DFT results

Calculations on AsGa4NP2 in I-42m with DD-r²SCANH yield a theoretical smallest direct gap of 1.592 eV.